Formula & Space group & Functional & Result \\
\hline
monoclinic C4H3Cl2NS & #14 & r2SCAN+rVV10 & DOS effective mass md* of the conduction band 3.1 m0; conduction-band effective DOS at 300 K 1.4e+20 per cm³; E_CB2 − E_CB1 0.00 eV; hole eff. mass 3.6 m0; valence band DOS mass 4.4 m0; effective valence band density of states (300 K) 2.3e+20 per cm³ \\
monoclinic Rb3KTl2F6 & #12 & DFT-r2SCAN & DOS effective mass md* of the conduction band 0.62 m0; conduction-band effective DOS at 300 K 1.2e+19 per cm³; E_CB2 − E_CB1 0.78 eV; hole eff. mass 4.0 m0; valence band DOS mass 5.9 m0; effective valence band density of states (300 K) 3.6e+20 per cm³ \\
monoclinic RhP3O9 & #9 & DFT-r2SCAN & DOS effective mass md* of the conduction band 13 m0; conduction-band effective DOS at 300 K 1.1e+21 per cm³; E_CB2 − E_CB1 0.00 eV; hole eff. mass 5.3 m0; valence band DOS mass 6.2 m0; effective valence band density of states (300 K) 3.9e+20 per cm³ \\
rhombohedral Rb3CeBi3S8 & #166 & r2SCAN+rVV10 & DOS effective mass md* of the conduction band 21 m0; conduction-band effective DOS at 300 K 2.5e+21 per cm³; E_CB2 − E_CB1 0.15 eV; hole eff. mass 1.3 m0; valence band DOS mass 3.7 m0; effective valence band density of states (300 K) 1.8e+20 per cm³ \\
triclinic SrIrF6 & #2 & DFT-r2SCAN & DOS effective mass md* of the conduction band 7.5 m0; conduction-band effective DOS at 300 K 5.2e+20 per cm³; gap to the next-higher conduction band in the same spin channel 2.85 eV; energy offset to the CBM of the other spin channel 2.60 eV; hole eff. mass 24 m0; valence band DOS mass 19 m0 \\
monoclinic C3H8CaNO7P & #4 & r2SCAN+rVV10 & DOS effective mass md* of the conduction band 3.6 m0; conduction-band effective DOS at 300 K 1.7e+20 per cm³; E_CB2 − E_CB1 0.00 eV; hole eff. mass 9.7 m0; valence band DOS mass 13 m0; effective valence band density of states (300 K) 1.1e+21 per cm³ \\
monoclinic Rb2TbBiSe4 & #10 & r2SCAN+rVV10 & DOS effective mass md* of the conduction band 0.49 m0; conduction-band effective DOS at 300 K 8.6e+18 per cm³; E_CB2 − E_CB1 0.59 eV; hole eff. mass 0.86 m0; valence band DOS mass 1.6 m0; effective valence band density of states (300 K) 5.3e+19 per cm³ \\
cubic Li4BaCu3F12 & #204 & DFT-r2SCAN & DOS effective mass md* of the conduction band 45 m0; conduction-band effective DOS at 300 K 7.5e+21 per cm³; gap to the next-higher conduction band in the same spin channel 0.00 eV; energy offset to the CBM of the other spin channel 3.38 eV; hole eff. mass 34 m0; valence band DOS mass 18 m0 \\
C16H14IN5 & P21 & r2SCAN+rVV10 & DOS effective mass md* of the conduction band 10 m0; conduction-band effective DOS at 300 K 8.3e+20 per cm³; E_CB2 − E_CB1 0.00 eV; hole eff. mass 11 m0; valence band DOS mass 6.7 m0; effective valence band density of states (300 K) 4.4e+20 per cm³ \\
Ca2ZnPN & P21/m & DFT-r2SCAN & DOS effective mass md* of the conduction band 2.6 m0; conduction-band effective DOS at 300 K 1.1e+20 per cm³; E_CB2 − E_CB1 0.00 eV; hole eff. mass 0.35 m0; valence band DOS mass 0.64 m0; effective valence band density of states (300 K) 1.3e+19 per cm³ \\
monoclinic Cs2PuI4Br2 & #12 & r2SCAN+rVV10 & DOS effective mass md* of the conduction band 10 m0; conduction-band effective DOS at 300 K 8e+20 per cm³; gap to the next-higher conduction band in the same spin channel 0.10 eV; hole eff. mass 2.6 m0; valence band DOS mass 6.7 m0; effective valence band density of states (300 K) 4.3e+20 per cm³ \\
K2PdAt4 & P4/mmm & r2SCAN+rVV10 & DOS effective mass md* of the conduction band 0.68 m0; conduction-band effective DOS at 300 K 1.4e+19 per cm³; E_CB2 − E_CB1 4.01 eV; hole eff. mass 0.61 m0; valence band DOS mass 0.86 m0; effective valence band density of states (300 K) 2e+19 per cm³ \\
beta-europium orthosilicate & - & DFT-r2SCAN & DOS effective mass md* of the conduction band 0.30 m0; conduction-band effective DOS at 300 K 4.2e+18 per cm³; gap to the next-higher conduction band in the same spin channel 0.51 eV; energy offset to the CBM of the other spin channel 0.55 eV; valence band DOS mass 37 m0; effective valence band density of states (300 K) 5.7e+21 per cm³ \\
8H-barium manganite & #194 & r2SCAN+U & DOS effective mass md* of the conduction band 3.5 m0; conduction-band effective DOS at 300 K 1.7e+20 per cm³; gap to the next-higher conduction band in the same spin channel 0.00 eV; hole eff. mass 3.4 m0; valence band DOS mass 3.1 m0; effective valence band density of states (300 K) 1.4e+20 per cm³ \\
triclinic MgGaAlTe3Se & #1 & r2SCAN+rVV10 & DOS effective mass md* of the conduction band 0.39 m0; conduction-band effective DOS at 300 K 6.2e+18 per cm³; E_CB2 − E_CB1 0.71 eV; hole eff. mass 0.91 m0; valence band DOS mass 3.4 m0; effective valence band density of states (300 K) 1.6e+20 per cm³ \\
triclinic KMgCo2Cl8 & #2 & r2SCAN+U+rVV10 & DOS effective mass md* of the conduction band 9.1 m0; conduction-band effective DOS at 300 K 6.9e+20 per cm³; gap to the next-higher conduction band in the same spin channel 2.62 eV; hole eff. mass 6.1 m0; valence band DOS mass 4.7 m0; effective valence band density of states (300 K) 2.5e+20 per cm³ \\
AmAsO4 & I41/a & DFT-r2SCAN & DOS effective mass md* of the conduction band 11 m0; conduction-band effective DOS at 300 K 8.8e+20 per cm³; gap to the next-higher conduction band in the same spin channel 2.09 eV; valence band DOS mass 41 m0; effective valence band density of states (300 K) 6.5e+21 per cm³; VB1–VB2 splitting in the spin channel of the VBM 0.00 eV \\
cubic Fr2SiCl6 & #225 & r2SCAN+rVV10 & DOS effective mass md* of the conduction band 0.65 m0; conduction-band effective DOS at 300 K 1.3e+19 per cm³; E_CB2 − E_CB1 2.80 eV; hole eff. mass 3.8 m0; valence band DOS mass 12 m0; effective valence band density of states (300 K) 1.1e+21 per cm³ \\
rhombohedral bismuth orthoborate (BiBO3) & #167 & DFT-r2SCAN & DOS effective mass md* of the conduction band 1.8 m0; conduction-band effective DOS at 300 K 6.3e+19 per cm³; E_CB2 − E_CB1 0.63 eV; hole eff. mass 0.78 m0; valence band DOS mass 0.78 m0; effective valence band density of states (300 K) 1.7e+19 per cm³ \\
monoclinic AcGaZrO5 & #15 & DFT-r2SCAN & DOS effective mass md* of the conduction band 0.46 m0; conduction-band effective DOS at 300 K 7.7e+18 per cm³; E_CB2 − E_CB1 0.47 eV; hole eff. mass 3.0 m0; valence band DOS mass 6.8 m0; effective valence band density of states (300 K) 4.4e+20 per cm³ \\
triclinic CsPdHBr6 & #2 & r2SCAN+rVV10 & DOS effective mass md* of the conduction band 1.1 m0; conduction-band effective DOS at 300 K 3.1e+19 per cm³; E_CB2 − E_CB1 0.35 eV; hole eff. mass 2.0 m0; valence band DOS mass 5.4 m0; effective valence band density of states (300 K) 3.1e+20 per cm³ \\
triclinic Cu3TaNbO8 & #1 & DFT-r2SCAN & DOS effective mass md* of the conduction band 4.8 m0; conduction-band effective DOS at 300 K 2.6e+20 per cm³; gap to the next-higher conduction band in the same spin channel 0.19 eV; hole eff. mass 6.1 m0; valence band DOS mass 9.2 m0; effective valence band density of states (300 K) 7e+20 per cm³ \\
Cs2KPuO5 & Immm & DFT-r2SCAN & DOS effective mass md* of the conduction band 12 m0; conduction-band effective DOS at 300 K 1.1e+21 per cm³; gap to the next-higher conduction band in the same spin channel 0.00 eV; hole eff. mass 3.5 m0; valence band DOS mass 5.4 m0; effective valence band density of states (300 K) 3.2e+20 per cm³ \\
Ho7FeI12 & R-3 & r2SCAN+rVV10 & DOS effective mass md* of the conduction band 3.6 m0; conduction-band effective DOS at 300 K 1.7e+20 per cm³; gap to the next-higher conduction band in the same spin channel 0.06 eV; energy offset to the CBM of the other spin channel 0.05 eV; hole eff. mass 1.8 m0; valence band DOS mass 2.3 m0 \\
monoclinic FeHBr4 & #9 & r2SCAN+U+rVV10 & DOS effective mass md* of the conduction band 16 m0; conduction-band effective DOS at 300 K 1.6e+21 per cm³; gap to the next-higher conduction band in the same spin channel 0.00 eV; hole eff. mass 9.1 m0; valence band DOS mass 8.2 m0; effective valence band density of states (300 K) 5.9e+20 per cm³ \\
monoclinic KPHSe3 & #12 & r2SCAN+rVV10 & DOS effective mass md* of the conduction band 0.42 m0; conduction-band effective DOS at 300 K 6.8e+18 per cm³; E_CB2 − E_CB1 0.11 eV; hole eff. mass 0.84 m0; valence band DOS mass 1.1 m0; effective valence band density of states (300 K) 3e+19 per cm³ \\
La2CoScO6 & Fm-3m & r2SCAN+U & DOS effective mass md* of the conduction band 1.5 m0; conduction-band effective DOS at 300 K 4.7e+19 per cm³; E_CB2 − E_CB1 0.00 eV; hole eff. mass 5.0 m0; valence band DOS mass 17 m0; effective valence band density of states (300 K) 1.7e+21 per cm³ \\
monoclinic Cs2K3H5 & #12 & r2SCAN+rVV10 & DOS effective mass md* of the conduction band 0.86 m0; conduction-band effective DOS at 300 K 2e+19 per cm³; E_CB2 − E_CB1 0.65 eV; hole eff. mass 1.8 m0; valence band DOS mass 2.2 m0; effective valence band density of states (300 K) 8.2e+19 per cm³ \\
monoclinic BiAmO3 & #12 & DFT-r2SCAN & DOS effective mass md* of the conduction band 6.8 m0; conduction-band effective DOS at 300 K 4.5e+20 per cm³; gap to the next-higher conduction band in the same spin channel 0.00 eV; hole eff. mass 4.1 m0; valence band DOS mass 7.6 m0; effective valence band density of states (300 K) 5.2e+20 per cm³ \\
orthorhombic LiTlPtO4 & #74 & DFT-r2SCAN & DOS effective mass md* of the conduction band 0.62 m0; conduction-band effective DOS at 300 K 1.2e+19 per cm³; E_CB2 − E_CB1 0.87 eV; hole eff. mass 1.6 m0; valence band DOS mass 1.8 m0; effective valence band density of states (300 K) 6.1e+19 per cm³ \\
Tl3YSc2Te6 & C2/m & r2SCAN+rVV10 & DOS effective mass md* of the conduction band 4.0 m0; conduction-band effective DOS at 300 K 2e+20 per cm³; E_CB2 − E_CB1 0.03 eV; hole eff. mass 0.21 m0; valence band DOS mass 0.21 m0; effective valence band density of states (300 K) 2.4e+18 per cm³ \\
orthorhombic LiTlNpS3 & #63 & DFT-r2SCAN & DOS effective mass md* of the conduction band 4.2 m0; conduction-band effective DOS at 300 K 2.1e+20 per cm³; gap to the next-higher conduction band in the same spin channel 0.09 eV; hole eff. mass 2.5 m0; valence band DOS mass 2.6 m0; effective valence band density of states (300 K) 1e+20 per cm³ \\